PBEsol predicts that Hf4Ni7PdSn4 (P-43m) has a volume of 15.2 Å³ per atom. BEEF-vdW predicts that a Ga-on-Al substitution (Ga_Al) in Al2La6NO (Fm-3m) (1 in 8) has a density of states within about 0.4 eV of the Fermi level of 0.644 states/eV per atom. PET-MAD-S 1.6 (machine-learned potential) gives Al4As2GaN3 (P1) an energy of formation of -0.79 eV per atom. MS2 predicts that GeHf3SiTa (Aem2) has a density of states within about 0.4 eV of the Fermi level of 0.413 states/eV per atom. HSE06 predicts that Al2C3InN3Si3 (P31m) has a calculated band gap of 4.10 eV. LDA predicts that a two-dimensional crystal of Ge2SeTe (Pmc21) (2 layers) (remark: doubtful) has an electron affinity of 3.90 eV. LDA predicts that a neutral S-on-Pb antisite (next to 6 Se) in Pb6SSe4Te (P1) (36-atom cell, from the pure elements) (remark: doubtful: it includes the strain energy of another functional's geometry) has a defect formation energy of 2.56 eV. HSE06 gives AlAs4Ga3 (P-4m2) (remark: doubtful: the k-mesh, or the interpolation on it, may be too coarse) a calculated gap between filled and empty levels of 1.708 eV. PBEsol predicts that Ti3W4 (R-3m) has a lowest optical phonon at the zone centre (negative if imaginary) of 119.0 cm⁻¹. r2SCAN predicts that the MnSbTi(0 1 0) surface (Pnma) (7.6 Å film) (remark: doubtful) has a mean distance to the nearest neighbour of 2.693 Å, a distance between the film's outermost nuclei of 6.499 Å and a shortest distance between two atoms of 2.627 Å. PBEsol gives the (11-20) surface of CaLa2ZrO6 (R-3) (11.9 Å film) an ionization potential of 5.35 eV. HSE06 gives a (010) film of NbPd2 (about 10 Å thick) a work function of 4.26 eV.